Compound	Space group	Theory	Magnetic moment per atom [μB/atom]	expt.
MnAs	P63/mmc	r2SCAN	1.97	MnAs (NiAs type, P63/mmc): saturation moment per atom 1.7 μB (0 K)